Relaxed structures from a DFT study of W on Si's site at the threading edge (a-type) dislocation in SiC (P63mc)

They can include metastable forms and reference structures, such as a clean host or a free molecule. Learned potentials proposed many of the starting structures, and made any amorphous part.

The defect in the perfect supercell (C240Si239W, net moment 2 μB), relaxed in r2SCAN:
480
Lattice="15.3883 -15.992 0 15.3883 15.992 0 0 0 10.0766" pbc="T T T"
Si 13.822 -13.286 0.004
Si 16.955 -13.286 0.004
Si 12.3 -10.642 -0.001
Si 18.476 -10.642 -0.001
Si 3.127 0.003 0.004
Si 6.177 -0.001 -0.001
Si 24.6 -0.001 -0.001
Si 27.65 0.003 0.004
Si 12.3 10.642 -0.001
Si 18.478 10.642 -0.001
Si 13.828 13.282 0.004
Si 16.949 13.282 0.004
C 13.847 -13.32 1.892
C 16.93 -13.32 1.892
C 12.308 -10.654 1.888
C 15.388 -10.656 1.886
C 18.469 -10.654 1.888
C 7.695 -7.996 1.887
C 10.771 -7.992 1.887
C 13.849 -7.992 1.887
C 16.927 -7.992 1.887
C 20.006 -7.992 1.887
C 6.158 -5.332 1.887
C 9.234 -5.33 1.887
C 12.311 -5.329 1.887
C 15.388 -5.328 1.887
C 18.466 -5.329 1.887
C 21.543 -5.33 1.887
C 24.619 -5.333 1.887
C 4.621 -2.668 1.886
C 7.697 -2.666 1.887
C 10.774 -2.665 1.887
C 13.85 -2.664 1.887
C 16.927 -2.664 1.887
C 20.003 -2.665 1.887
C 23.079 -2.666 1.887
C 26.156 -2.668 1.886
C 3.085 -0.001 1.892
C 6.163 -0.001 1.888
C 9.237 0 1.887
C 12.313 0 1.887
C 15.389 0 1.887
C 18.464 0 1.887
C 21.54 0 1.887
C 24.614 -0.001 1.888
C 27.692 -0.001 1.892
C 4.62 2.667 1.887
C 7.696 2.665 1.887
C 10.773 2.665 1.887
C 13.85 2.665 1.887
C 16.927 2.665 1.887
C 20.004 2.665 1.887
C 23.081 2.665 1.887
C 26.157 2.667 1.887
C 6.157 5.332 1.887
C 9.233 5.329 1.887
C 12.311 5.329 1.887
C 15.389 5.329 1.887
C 18.466 5.329 1.887
C 21.544 5.329 1.887
C 24.62 5.332 1.887
C 7.694 7.996 1.887
C 10.77 7.992 1.887
C 13.849 7.993 1.887
C 16.928 7.993 1.887
C 20.007 7.992 1.887
C 12.306 10.654 1.888
C 15.389 10.657 1.887
C 18.471 10.655 1.888
C 13.845 13.32 1.892
C 16.932 13.32 1.892
C 0 0 1.962
Si 15.388 -14.207 2.534
Si 13.848 -11.541 2.519
Si 16.929 -11.541 2.519
Si 9.234 -8.883 2.518
Si 12.31 -8.879 2.519
Si 15.388 -8.88 2.518
Si 18.467 -8.879 2.519
Si 21.543 -8.883 2.518
Si 7.696 -6.22 2.518
Si 10.773 -6.217 2.519
Si 13.85 -6.216 2.518
Si 16.927 -6.216 2.518
Si 20.004 -6.217 2.519
Si 23.08 -6.22 2.518
Si 6.159 -3.556 2.518
Si 9.236 -3.554 2.518
Si 12.312 -3.553 2.518
Si 15.388 -3.552 2.518
Si 18.465 -3.553 2.518
Si 21.541 -3.554 2.518
Si 24.617 -3.556 2.518
Si 1.546 -0.893 2.534
Si 4.625 -0.891 2.519
Si 7.7 -0.889 2.519
Si 10.775 -0.888 2.518
Si 13.851 -0.888 2.518
Si 16.926 -0.888 2.518
Si 20.002 -0.888 2.519
Si 23.077 -0.889 2.519
Si 26.152 -0.891 2.519
Si 29.231 -0.893 2.534
Si 3.081 1.778 2.519
Si 6.158 1.777 2.518
Si 9.235 1.776 2.518
Si 12.312 1.777 2.518
Si 15.389 1.777 2.518
Si 18.465 1.777 2.518
Si 21.542 1.776 2.518
Si 24.619 1.777 2.518
Si 27.696 1.778 2.519
Si 4.618 4.445 2.518
Si 7.695 4.442 2.518
Si 10.772 4.441 2.518
Si 13.85 4.441 2.518
Si 16.927 4.441 2.518
Si 20.005 4.441 2.518
Si 23.082 4.442 2.518
Si 26.159 4.445 2.518
Si 9.231 7.106 2.518
Si 12.31 7.105 2.518
Si 15.389 7.106 2.518
Si 18.467 7.105 2.518
Si 21.546 7.106 2.518
Si 10.768 9.769 2.519
Si 13.848 9.769 2.518
Si 16.929 9.77 2.518
Si 20.009 9.769 2.519
Si 12.304 12.432 2.519
Si 15.389 12.434 2.519
Si 18.473 12.432 2.519
C 15.388 -14.207 4.433
C 13.849 -11.541 4.411
C 16.928 -11.541 4.411
C 9.234 -8.884 4.413
C 12.31 -8.88 4.413
C 15.388 -8.88 4.413
C 18.467 -8.88 4.413
C 21.543 -8.884 4.413
C 7.697 -6.22 4.413
C 10.773 -6.217 4.413
C 13.85 -6.216 4.413
C 16.927 -6.216 4.413
C 20.004 -6.217 4.413
C 23.08 -6.22 4.413
C 6.16 -3.556 4.413
C 9.236 -3.554 4.413
C 12.312 -3.553 4.413
C 15.389 -3.552 4.413
C 18.465 -3.553 4.413
C 21.541 -3.554 4.413
C 24.617 -3.556 4.413
C 1.546 -0.893 4.433
C 4.625 -0.892 4.411
C 7.699 -0.89 4.413
C 10.775 -0.888 4.413
C 13.851 -0.888 4.413
C 16.927 -0.888 4.413
C 20.002 -0.889 4.413
C 23.078 -0.89 4.413
C 26.152 -0.892 4.411
C 29.231 -0.893 4.433
C 3.079 1.777 4.413
C 6.157 1.776 4.413
C 9.234 1.776 4.413
C 12.312 1.777 4.413
C 15.389 1.777 4.413
C 18.465 1.777 4.413
C 21.543 1.776 4.413
C 24.62 1.776 4.413
C 27.698 1.777 4.413
C 4.617 4.444 4.413
C 7.694 4.442 4.413
C 10.772 4.441 4.413
C 13.85 4.442 4.413
C 16.927 4.442 4.413
C 20.005 4.441 4.413
C 23.083 4.442 4.413
C 26.16 4.443 4.413
C 9.231 7.106 4.413
C 12.31 7.106 4.413
C 15.389 7.106 4.413
C 18.467 7.106 4.413
C 21.546 7.106 4.413
C 10.768 9.769 4.413
C 13.849 9.771 4.413
C 16.929 9.771 4.413
C 20.009 9.769 4.413
C 12.304 12.432 4.411
C 15.389 12.436 4.413
C 18.473 12.432 4.411
Si 13.846 -13.316 5.035
Si 16.931 -13.316 5.035
Si 12.309 -10.656 5.036
Si 15.388 -10.656 5.037
Si 18.468 -10.656 5.036
Si 7.696 -7.996 5.037
Si 10.772 -7.993 5.037
Si 13.849 -7.992 5.037
Si 16.927 -7.992 5.037
Si 20.005 -7.993 5.037
Si 6.158 -5.333 5.037
Si 9.235 -5.33 5.037
Si 12.311 -5.329 5.037
Si 15.388 -5.328 5.037
Si 18.465 -5.329 5.037
Si 21.542 -5.33 5.037
Si 24.619 -5.333 5.037
Si 4.622 -2.668 5.037
Si 7.698 -2.666 5.037
Si 10.774 -2.665 5.037
Si 13.85 -2.664 5.037
Si 16.927 -2.664 5.037
Si 20.003 -2.665 5.037
Si 23.079 -2.666 5.037
Si 26.155 -2.668 5.037
Si 3.089 -0.003 5.035
Si 6.161 -0.001 5.036
Si 9.236 0 5.037
Si 12.312 0 5.037
Si 15.389 0 5.037
Si 18.465 0 5.037
Si 21.54 0 5.037
Si 24.616 -0.001 5.036
Si 27.688 -0.003 5.035
Si 4.618 2.666 5.037
Si 7.696 2.665 5.037
Si 10.773 2.665 5.037
Si 13.85 2.665 5.037
Si 16.927 2.665 5.037
Si 20.004 2.665 5.037
Si 23.081 2.665 5.037
Si 26.159 2.666 5.037
Si 6.156 5.331 5.037
Si 9.233 5.329 5.037
Si 12.311 5.329 5.037
Si 15.389 5.33 5.037
Si 18.466 5.329 5.037
Si 21.544 5.329 5.037
Si 24.621 5.331 5.037
Si 7.693 7.995 5.037
Si 10.77 7.993 5.037
Si 13.849 7.994 5.037
Si 16.928 7.994 5.037
Si 20.007 7.993 5.037
Si 12.307 10.656 5.036
Si 15.389 10.658 5.037
Si 18.47 10.656 5.036
Si 13.842 13.318 5.035
Si 16.935 13.318 5.035
Si 0 0 5.052
C 13.844 -13.309 6.916
C 16.933 -13.309 6.916
C 12.308 -10.653 6.924
C 15.389 -10.656 6.926
C 18.469 -10.653 6.924
C 7.695 -7.996 6.925
C 10.771 -7.992 6.925
C 13.849 -7.992 6.925
C 16.928 -7.992 6.925
C 20.006 -7.992 6.925
C 6.158 -5.332 6.925
C 9.234 -5.329 6.925
C 12.311 -5.329 6.925
C 15.388 -5.328 6.925
C 18.466 -5.329 6.925
C 21.543 -5.329 6.925
C 24.619 -5.333 6.925
C 4.621 -2.668 6.926
C 7.697 -2.666 6.925
C 10.774 -2.665 6.925
C 13.85 -2.664 6.925
C 16.927 -2.664 6.925
C 20.003 -2.665 6.925
C 23.079 -2.666 6.925
C 26.156 -2.668 6.926
C 3.096 -0.004 6.916
C 6.164 -0.001 6.924
C 9.238 0 6.925
C 12.313 0 6.925
C 15.389 0 6.925
C 18.464 0 6.925
C 21.539 -0.001 6.925
C 24.613 -0.001 6.924
C 27.681 -0.004 6.916
C 4.62 2.667 6.927
C 7.697 2.665 6.925
C 10.773 2.665 6.925
C 13.85 2.665 6.925
C 16.927 2.665 6.925
C 20.004 2.665 6.925
C 23.08 2.665 6.926
C 26.157 2.667 6.927
C 6.157 5.332 6.925
C 9.233 5.329 6.925
C 12.311 5.329 6.925
C 15.389 5.329 6.925
C 18.466 5.329 6.925
C 21.544 5.329 6.925
C 24.62 5.332 6.926
C 7.694 7.996 6.925
C 10.77 7.992 6.925
C 13.849 7.993 6.925
C 16.928 7.993 6.925
C 20.008 7.992 6.925
C 12.306 10.654 6.924
C 15.389 10.657 6.927
C 18.471 10.654 6.924
C 13.838 13.312 6.916
C 16.939 13.312 6.916
C 0 0 6.976
Si 1.579 0.912 7.538
Si 29.198 0.912 7.538
Si 15.388 14.168 7.538
Si 12.304 -12.427 7.557
Si 15.388 -12.434 7.554
Si 18.473 -12.427 7.557
Si 10.769 -9.767 7.556
Si 13.848 -9.768 7.556
Si 16.928 -9.768 7.556
Si 20.008 -9.767 7.556
Si 9.233 -7.105 7.556
Si 12.31 -7.105 7.556
Si 15.388 -7.104 7.556
Si 18.467 -7.105 7.556
Si 21.544 -7.105 7.556
Si 4.619 -4.446 7.556
Si 7.696 -4.442 7.556
Si 10.773 -4.441 7.556
Si 13.85 -4.441 7.557
Si 16.927 -4.441 7.557
Si 20.004 -4.441 7.557
Si 23.081 -4.442 7.556
Si 26.157 -4.446 7.556
Si 3.081 -1.779 7.554
Si 6.16 -1.778 7.556
Si 9.236 -1.777 7.556
Si 12.312 -1.776 7.557
Si 15.389 -1.776 7.557
Si 18.465 -1.776 7.557
Si 21.541 -1.777 7.556
Si 24.617 -1.778 7.556
Si 27.696 -1.779 7.554
Si 4.63 0.889 7.557
Si 7.701 0.888 7.556
Si 10.775 0.888 7.556
Si 13.851 0.888 7.557
Si 16.926 0.888 7.557
Si 20.002 0.888 7.557
Si 23.076 0.888 7.556
Si 26.147 0.889 7.557
Si 6.159 3.556 7.557
Si 9.235 3.553 7.556
Si 12.312 3.553 7.556
Si 15.389 3.553 7.556
Si 18.465 3.553 7.557
Si 21.542 3.553 7.557
Si 24.618 3.556 7.557
Si 7.695 6.219 7.556
Si 10.771 6.216 7.556
Si 13.849 6.216 7.556
Si 16.928 6.216 7.556
Si 20.006 6.216 7.556
Si 23.082 6.219 7.557
Si 9.232 8.883 7.556
Si 12.308 8.878 7.556
Si 15.389 8.879 7.557
Si 18.469 8.878 7.556
Si 21.545 8.883 7.556
Si 13.844 11.537 7.557
Si 16.934 11.537 7.557
C 1.687 0.974 9.403
C 29.09 0.974 9.403
C 15.389 14.043 9.403
C 12.289 -12.406 9.452
C 15.388 -12.434 9.451
C 18.488 -12.406 9.451
C 10.764 -9.761 9.451
C 13.848 -9.766 9.451
C 16.929 -9.766 9.451
C 20.013 -9.761 9.451
C 9.231 -7.103 9.451
C 12.31 -7.104 9.451
C 15.388 -7.104 9.451
C 18.467 -7.104 9.451
C 21.546 -7.103 9.451
C 4.62 -4.447 9.451
C 7.696 -4.442 9.451
C 10.773 -4.441 9.451
C 13.85 -4.44 9.451
C 16.927 -4.44 9.451
C 20.004 -4.441 9.451
C 23.081 -4.442 9.451
C 26.157 -4.447 9.451
C 3.081 -1.779 9.451
C 6.161 -1.778 9.451
C 9.236 -1.777 9.451
C 12.312 -1.776 9.451
C 15.389 -1.776 9.451
C 18.465 -1.776 9.451
C 21.54 -1.777 9.451
C 24.616 -1.778 9.451
C 27.696 -1.779 9.451
C 4.655 0.891 9.451
C 7.709 0.889 9.451
C 10.778 0.888 9.451
C 13.851 0.888 9.451
C 16.926 0.888 9.451
C 19.999 0.888 9.451
C 23.068 0.889 9.451
C 26.122 0.891 9.451
C 6.164 3.558 9.451
C 9.236 3.553 9.451
C 12.312 3.552 9.451
C 15.389 3.552 9.451
C 18.465 3.552 9.451
C 21.541 3.553 9.451
C 24.613 3.558 9.451
C 7.697 6.22 9.451
C 10.771 6.214 9.451
C 13.849 6.214 9.451
C 16.928 6.214 9.451
C 20.006 6.214 9.451
C 23.08 6.22 9.451
C 9.232 8.883 9.451
C 12.305 8.87 9.451
C 15.389 8.874 9.451
C 18.472 8.871 9.451
C 21.545 8.883 9.451
C 13.833 11.514 9.451
C 16.944 11.514 9.451
W 0 0 9.97
Si 15.388 -10.653 10.074
Si 7.694 -7.995 10.075
Si 10.769 -7.988 10.075
Si 13.849 -7.991 10.075
Si 16.927 -7.991 10.075
Si 20.008 -7.989 10.075
Si 6.159 -5.333 10.075
Si 9.234 -5.329 10.075
Si 12.311 -5.328 10.075
Si 15.388 -5.328 10.075
Si 18.466 -5.328 10.075
Si 21.543 -5.329 10.075
Si 24.618 -5.333 10.075
Si 4.623 -2.669 10.074
Si 7.698 -2.666 10.075
Si 10.774 -2.665 10.075
Si 13.85 -2.664 10.075
Si 16.927 -2.664 10.075
Si 20.003 -2.665 10.075
Si 23.079 -2.666 10.075
Si 26.154 -2.669 10.074
Si 9.242 0 10.075
Si 12.314 0 10.075
Si 15.389 0 10.075
Si 18.463 0 10.075
Si 21.535 0 10.075
Si 4.627 2.671 10.075
Si 7.7 2.666 10.075
Si 10.775 2.664 10.075
Si 13.85 2.664 10.075
Si 16.927 2.664 10.075
Si 20.003 2.664 10.075
Si 23.077 2.666 10.075
Si 26.15 2.671 10.075
Si 6.159 5.335 10.075
Si 9.234 5.329 10.075
Si 12.311 5.328 10.075
Si 15.389 5.328 10.075
Si 18.466 5.328 10.075
Si 21.543 5.329 10.075
Si 24.618 5.335 10.075
Si 7.694 7.997 10.075
Si 10.768 7.989 10.075
Si 13.848 7.989 10.075
Si 16.929 7.989 10.075
Si 20.009 7.989 10.075
Si 15.389 10.648 10.074

The defect in the perfect supercell (C240Si239W, net moment 2 μB), relaxed in r2SCAN:
480
Lattice="15.3883 -15.992 0 15.3883 15.992 0 0 0 10.0766" pbc="T T T"
Si 16.928 -13.309 0.029
Si 3.094 -0.009 0.029
Si 30.762 -0.009 0.028
Si 15.388 10.658 -0.001
Si 18.467 10.658 -0.001
C 13.848 -13.326 1.887
C 16.927 -13.31 1.912
C 12.31 -10.66 1.888
C 15.385 -10.654 1.885
C 18.469 -10.654 1.885
C 7.696 -7.998 1.887
C 10.772 -7.996 1.887
C 13.848 -7.992 1.887
C 16.927 -7.992 1.886
C 20.006 -7.992 1.887
C 6.158 -5.335 1.887
C 9.235 -5.332 1.887
C 12.311 -5.329 1.887
C 15.388 -5.328 1.886
C 18.466 -5.328 1.886
C 21.544 -5.329 1.887
C 24.62 -5.332 1.887
C 4.622 -2.673 1.885
C 7.698 -2.667 1.886
C 10.774 -2.665 1.887
C 13.851 -2.664 1.887
C 16.927 -2.664 1.887
C 20.004 -2.664 1.887
C 23.081 -2.665 1.887
C 26.157 -2.668 1.886
C 3.093 -0.009 1.912
C 6.164 -0.001 1.885
C 9.238 0 1.887
C 12.313 0.001 1.887
C 15.389 0.001 1.887
C 18.465 0.001 1.887
C 21.542 0.001 1.887
C 24.617 0 1.887
C 27.691 -0.001 1.885
C 30.762 -0.009 1.912
C 4.618 2.666 1.887
C 7.696 2.665 1.888
C 10.773 2.665 1.887
C 13.85 2.666 1.887
C 16.927 2.666 1.887
C 20.004 2.666 1.887
C 23.082 2.665 1.887
C 26.159 2.665 1.888
C 6.156 5.332 1.888
C 9.233 5.33 1.887
C 12.311 5.33 1.887
C 15.389 5.33 1.887
C 18.466 5.33 1.887
C 21.544 5.33 1.887
C 24.622 5.33 1.887
C 7.694 7.996 1.887
C 10.771 7.994 1.887
C 13.849 7.994 1.887
C 16.927 7.995 1.888
C 20.006 7.994 1.887
C 12.308 10.657 1.887
C 15.388 10.659 1.888
C 18.467 10.659 1.888
C 13.845 13.319 1.885
C 16.927 13.324 1.887
Si 15.385 -14.214 2.522
Si 13.85 -11.548 2.518
Si 16.927 -11.531 2.519
Si 9.234 -8.885 2.518
Si 12.311 -8.883 2.518
Si 15.387 -8.878 2.517
Si 18.468 -8.878 2.517
Si 21.544 -8.883 2.518
Si 7.697 -6.222 2.518
Si 10.774 -6.219 2.518
Si 13.85 -6.216 2.518
Si 16.927 -6.215 2.517
Si 20.005 -6.216 2.518
Si 23.081 -6.219 2.518
Si 6.161 -3.559 2.517
Si 9.237 -3.555 2.518
Si 12.312 -3.553 2.518
Si 15.389 -3.552 2.518
Si 18.466 -3.552 2.518
Si 21.542 -3.553 2.518
Si 24.618 -3.555 2.518
Si 1.539 -0.893 2.522
Si 4.633 -0.899 2.519
Si 7.701 -0.89 2.517
Si 10.776 -0.889 2.518
Si 13.851 -0.887 2.518
Si 16.927 -0.887 2.518
Si 20.003 -0.887 2.518
Si 23.079 -0.889 2.518
Si 26.154 -0.89 2.517
Si 29.222 -0.899 2.519
Si 3.081 1.778 2.522
Si 6.157 1.776 2.518
Si 9.235 1.776 2.518
Si 12.312 1.777 2.518
Si 15.389 1.777 2.518
Si 18.466 1.777 2.518
Si 21.543 1.777 2.518
Si 24.62 1.776 2.518
Si 27.697 1.776 2.518
Si 4.617 4.444 2.518
Si 7.695 4.442 2.518
Si 10.772 4.442 2.518
Si 13.85 4.442 2.518
Si 16.927 4.442 2.518
Si 20.005 4.442 2.518
Si 23.083 4.442 2.518
Si 26.16 4.442 2.518
Si 9.232 7.107 2.518
Si 12.31 7.106 2.518
Si 15.388 7.107 2.518
Si 18.466 7.107 2.518
Si 21.545 7.106 2.518
Si 10.769 9.77 2.518
Si 13.848 9.771 2.518
Si 16.927 9.771 2.519
Si 20.007 9.771 2.518
Si 12.306 12.433 2.517
Si 15.387 12.436 2.518
Si 18.468 12.436 2.518
C 15.386 -14.214 4.415
C 13.85 -11.548 4.414
C 16.927 -11.523 4.402
C 9.235 -8.886 4.413
C 12.312 -8.883 4.413
C 15.387 -8.875 4.411
C 18.468 -8.875 4.411
C 21.543 -8.883 4.413
C 7.698 -6.223 4.412
C 10.774 -6.219 4.412
C 13.85 -6.215 4.412
C 16.927 -6.214 4.412
C 20.005 -6.215 4.412
C 23.081 -6.219 4.412
C 6.163 -3.561 4.412
C 9.238 -3.556 4.412
C 12.313 -3.552 4.412
C 15.389 -3.551 4.412
C 18.466 -3.551 4.412
C 21.542 -3.552 4.412
C 24.617 -3.556 4.412
C 1.539 -0.892 4.415
C 4.64 -0.903 4.402
C 7.704 -0.892 4.411
C 10.777 -0.889 4.412
C 13.852 -0.887 4.412
C 16.927 -0.887 4.412
C 20.003 -0.887 4.412
C 23.078 -0.889 4.412
C 26.151 -0.892 4.411
C 29.214 -0.903 4.402
C 3.08 1.778 4.416
C 6.157 1.775 4.414
C 9.235 1.776 4.413
C 12.312 1.777 4.413
C 15.389 1.778 4.413
C 18.466 1.778 4.413
C 21.543 1.777 4.413
C 24.62 1.776 4.413
C 27.698 1.775 4.414
C 4.616 4.444 4.414
C 7.694 4.442 4.413
C 10.772 4.442 4.413
C 13.85 4.442 4.413
C 16.927 4.442 4.413
C 20.005 4.442 4.413
C 23.083 4.442 4.413
C 26.161 4.442 4.413
C 9.232 7.106 4.413
C 12.31 7.106 4.413
C 15.388 7.107 4.413
C 18.466 7.107 4.413
C 21.545 7.106 4.413
C 10.768 9.769 4.412
C 13.848 9.771 4.413
C 16.927 9.772 4.413
C 20.007 9.771 4.413
C 12.303 12.431 4.411
C 15.386 12.437 4.414
C 18.468 12.437 4.414
Si 13.848 -13.326 5.04
Si 16.927 -13.301 5.009
Si 12.31 -10.66 5.037
Si 15.386 -10.649 5.036
Si 18.469 -10.649 5.036
Si 7.696 -7.999 5.037
Si 10.773 -7.996 5.037
Si 13.848 -7.99 5.036
Si 16.927 -7.989 5.035
Si 20.007 -7.99 5.036
Si 6.16 -5.336 5.037
Si 9.236 -5.332 5.036
Si 12.311 -5.328 5.036
Si 15.389 -5.327 5.036
Si 18.466 -5.327 5.036
Si 21.543 -5.328 5.036
Si 24.619 -5.332 5.036
Si 4.626 -2.675 5.036
Si 7.7 -2.669 5.036
Si 10.775 -2.665 5.036
Si 13.851 -2.664 5.036
Si 16.927 -2.663 5.036
Si 20.004 -2.664 5.036
Si 23.08 -2.665 5.036
Si 26.155 -2.669 5.035
Si 3.101 -0.014 5.01
Si 6.168 -0.004 5.036
Si 9.24 -0.001 5.036
Si 12.314 0.001 5.037
Si 15.39 0.001 5.037
Si 18.465 0.001 5.037
Si 21.541 0.001 5.036
Si 24.615 -0.001 5.036
Si 27.687 -0.004 5.036
Si 30.754 -0.014 5.009
Si 4.618 2.666 5.04
Si 7.696 2.665 5.037
Si 10.773 2.665 5.037
Si 13.85 2.666 5.037
Si 16.927 2.666 5.037
Si 20.004 2.666 5.037
Si 23.081 2.665 5.037
Si 26.159 2.665 5.037
Si 6.156 5.332 5.037
Si 9.233 5.33 5.037
Si 12.311 5.33 5.037
Si 15.389 5.33 5.037
Si 18.466 5.33 5.037
Si 21.544 5.33 5.037
Si 24.622 5.33 5.037
Si 7.694 7.996 5.037
Si 10.77 7.993 5.037
Si 13.849 7.994 5.037
Si 16.927 7.995 5.037
Si 20.006 7.994 5.037
Si 12.306 10.656 5.036
Si 15.387 10.659 5.037
Si 18.468 10.659 5.037
Si 13.84 13.317 5.036
Si 16.927 13.324 5.04
C 13.845 -13.324 6.929
C 16.927 -13.196 6.882
C 12.308 -10.658 6.926
C 15.376 -10.631 6.925
C 18.479 -10.631 6.924
C 7.697 -8 6.925
C 10.772 -7.995 6.925
C 13.845 -7.984 6.925
C 16.927 -7.986 6.924
C 20.01 -7.984 6.925
C 6.163 -5.342 6.925
C 9.236 -5.333 6.925
C 12.31 -5.327 6.925
C 15.388 -5.326 6.925
C 18.466 -5.326 6.925
C 21.544 -5.327 6.925
C 24.619 -5.333 6.925
C 4.637 -2.692 6.925
C 7.703 -2.67 6.924
C 10.776 -2.665 6.925
C 13.851 -2.663 6.925
C 16.927 -2.663 6.925
C 20.004 -2.663 6.925
C 23.079 -2.665 6.925
C 26.152 -2.67 6.924
C 3.192 -0.066 6.882
C 30.663 -0.066 6.881
C 6.188 -0.005 6.925
C 9.246 -0.001 6.925
C 12.316 0.001 6.925
C 15.39 0.001 6.925
C 18.465 0.001 6.925
C 21.539 0.001 6.925
C 24.609 -0.001 6.925
C 27.666 -0.005 6.925
C 4.621 2.668 6.929
C 7.699 2.666 6.926
C 10.775 2.665 6.926
C 13.851 2.665 6.925
C 16.927 2.666 6.925
C 20.004 2.665 6.925
C 23.08 2.665 6.926
C 26.156 2.666 6.926
C 6.158 5.334 6.926
C 9.234 5.33 6.926
C 12.311 5.33 6.926
C 15.389 5.33 6.926
C 18.466 5.33 6.926
C 21.544 5.33 6.926
C 24.621 5.33 6.926
C 7.694 7.997 6.925
C 10.77 7.992 6.925
C 13.849 7.993 6.926
C 16.927 7.993 6.926
C 20.006 7.993 6.926
C 12.304 10.65 6.925
C 15.387 10.656 6.926
C 18.468 10.656 6.926
C 13.829 13.3 6.925
C 16.927 13.321 6.929
Si 12.305 -12.435 7.558
Si 15.372 -12.4 7.556
Si 18.483 -12.4 7.556
Si 10.77 -9.772 7.557
Si 13.841 -9.757 7.557
Si 16.927 -9.76 7.556
Si 20.014 -9.757 7.557
Si 9.234 -7.109 7.556
Si 12.308 -7.101 7.556
Si 15.387 -7.101 7.556
Si 18.468 -7.101 7.556
Si 21.547 -7.101 7.556
Si 4.626 -4.459 7.557
Si 7.698 -4.447 7.556
Si 10.773 -4.441 7.556
Si 13.85 -4.439 7.556
Si 16.927 -4.439 7.556
Si 20.005 -4.439 7.556
Si 23.082 -4.441 7.556
Si 26.157 -4.447 7.556
Si 3.103 -1.811 7.557
Si 6.167 -1.784 7.556
Si 9.239 -1.777 7.556
Si 12.313 -1.776 7.556
Si 15.389 -1.775 7.556
Si 18.465 -1.775 7.556
Si 21.541 -1.776 7.556
Si 24.616 -1.778 7.556
Si 27.688 -1.784 7.556
W 1.539 0.888 7.571
Si 4.658 0.883 7.557
Si 7.713 0.888 7.557
Si 10.78 0.889 7.556
Si 13.852 0.889 7.556
Si 16.927 0.889 7.556
Si 20.002 0.889 7.556
Si 23.075 0.889 7.556
Si 26.142 0.888 7.557
Si 29.197 0.883 7.556
Si 6.161 3.557 7.558
Si 9.236 3.554 7.557
Si 12.312 3.554 7.557
Si 15.389 3.553 7.557
Si 18.466 3.553 7.557
Si 21.542 3.554 7.557
Si 24.619 3.554 7.557
Si 7.697 6.22 7.557
Si 10.772 6.217 7.557
Si 13.85 6.217 7.557
Si 16.927 6.217 7.557
Si 20.005 6.217 7.557
Si 23.083 6.217 7.557
Si 9.233 8.883 7.556
Si 12.308 8.878 7.556
Si 15.388 8.88 7.557
Si 18.467 8.88 7.557
Si 21.547 8.878 7.557
Si 13.84 11.533 7.557
Si 16.927 11.542 7.558
Si 15.364 14.181 7.556
C 12.309 -12.437 9.452
C 15.388 -12.432 9.453
C 18.467 -12.432 9.453
C 10.771 -9.772 9.451
C 13.846 -9.767 9.451
C 16.927 -9.768 9.451
C 20.009 -9.767 9.451
C 9.233 -7.108 9.451
C 12.309 -7.105 9.451
C 15.388 -7.104 9.45
C 18.467 -7.104 9.45
C 21.546 -7.105 9.451
C 4.62 -4.449 9.451
C 7.696 -4.444 9.451
C 10.772 -4.441 9.451
C 13.85 -4.44 9.451
C 16.927 -4.44 9.45
C 20.005 -4.44 9.451
C 23.082 -4.441 9.451
C 26.159 -4.444 9.451
C 3.083 -1.781 9.453
C 6.16 -1.78 9.451
C 9.236 -1.777 9.451
C 12.312 -1.776 9.451
C 15.389 -1.776 9.451
C 18.466 -1.776 9.451
C 21.543 -1.776 9.451
C 24.619 -1.777 9.451
C 27.695 -1.78 9.451
C 4.623 0.886 9.453
C 7.701 0.889 9.451
C 10.776 0.889 9.451
C 13.851 0.889 9.451
C 16.927 0.889 9.451
C 20.003 0.889 9.451
C 23.079 0.889 9.451
C 26.154 0.889 9.451
C 29.232 0.885 9.453
C 6.158 3.555 9.452
C 9.235 3.554 9.451
C 12.312 3.554 9.451
C 15.389 3.554 9.451
C 18.466 3.554 9.451
C 21.543 3.554 9.451
C 24.62 3.554 9.451
C 7.696 6.22 9.451
C 10.772 6.218 9.451
C 13.85 6.218 9.451
C 16.927 6.218 9.451
C 20.005 6.218 9.451
C 23.082 6.218 9.451
C 9.233 8.884 9.451
C 12.31 8.881 9.451
C 15.388 8.882 9.452
C 18.466 8.882 9.452
C 21.545 8.881 9.451
C 13.847 11.543 9.451
C 16.927 11.546 9.452
C 15.383 14.211 9.453
C 1.539 0.888 9.605
Si 13.848 -13.326 10.074
Si 12.309 -10.66 10.075
Si 15.386 -10.654 10.074
Si 18.469 -10.654 10.074
Si 7.695 -7.998 10.075
Si 10.772 -7.995 10.075
Si 13.848 -7.992 10.075
Si 16.927 -7.991 10.074
Si 20.007 -7.992 10.075
Si 6.158 -5.335 10.075
Si 9.235 -5.332 10.075
Si 12.311 -5.329 10.075
Si 15.388 -5.328 10.074
Si 18.466 -5.328 10.074
Si 21.544 -5.329 10.075
Si 24.62 -5.332 10.075
Si 4.622 -2.672 10.074
Si 7.698 -2.667 10.074
Si 10.774 -2.665 10.075
Si 13.851 -2.664 10.075
Si 16.927 -2.664 10.075
Si 20.004 -2.664 10.075
Si 23.081 -2.665 10.075
Si 26.157 -2.668 10.074
Si 6.163 -0.002 10.074
Si 9.238 0 10.075
Si 12.313 0.001 10.075
Si 15.389 0.001 10.075
Si 18.465 0.001 10.075
Si 21.541 0.001 10.075
Si 24.617 0 10.075
Si 27.692 -0.002 10.074
Si 4.618 2.666 10.074
Si 7.697 2.665 10.075
Si 10.774 2.665 10.075
Si 13.851 2.665 10.075
Si 16.927 2.665 10.075
Si 20.004 2.665 10.075
Si 23.081 2.665 10.075
Si 26.158 2.665 10.075
Si 6.157 5.332 10.075
Si 9.234 5.33 10.075
Si 12.311 5.33 10.075
Si 15.389 5.33 10.075
Si 18.466 5.33 10.075
Si 21.544 5.33 10.075
Si 24.621 5.33 10.075
Si 7.695 7.997 10.075
Si 10.771 7.994 10.075
Si 13.849 7.994 10.075
Si 16.927 7.994 10.075
Si 20.006 7.994 10.075
Si 12.308 10.657 10.075
Si 13.845 13.32 10.074
Si 16.927 13.324 10.074
